{"compound": "Si–Si bond scission by OH⁻ in water for the silicon model cluster Si(SiH3)(OH)2–SiH3", "system": "4 additional explicit H₂O, etchant at 1 mol L⁻¹, associative reaction path", "method": "LC-ωPBE-D3(BJ)/SMD//B3LYP-D4", "remark": "this method missed its lab check", "complexation free energy at 25 °C (reactant complex minus separated reactants) [kJ/mol]": -17.8, "free energy of the Si–O bond-forming transition state TS1 relative to the isolated reactants at 25 °C [kJ/mol]": 40.3, "free-energy difference at 25 °C (first intermediate, an adduct, minus separated reactants) [kJ/mol]": 17.2, "Gibbs free energy of the second intermediate (bond cleaved, new group on the central atom) relative to the separated reactants at 25 °C [kJ/mol]": 4.9, "Gibbs free energy change at 25 °C from the isolated reactants to the third transition state (transfer of hydrogen) [kJ/mol]": 4.4, "relative Gibbs energy of the post-reaction complex (25 °C, separated reactants as zero) [kJ/mol]": -110.5}
{"compound": "3C-SiC", "space_group": "F-43m", "system": "F on C's site, charge +2, 1 unpaired electron, no free-carrier scattering", "method": "HSE06 (partly with r²SCAN force constants) + T-matrix and Boltzmann transport", "remark": "the same calculation in r2SCAN missed its lab check on dopants that give free carriers; the defect's scattering is probably a little low; leaves out scattering by the defect's spin or reorientation; may not be converged in the phonon mesh; from a small supercell, whose images affect the defect strongly; rough, as an atom is too loosely held to be harmonic", "defect density required to reduce the lattice thermal conductivity by 10% at 300 K [cm⁻³]": 3e+18, "defect density required to reduce the lattice thermal conductivity by 50% at 300 K [cm⁻³]": 4.2e+19}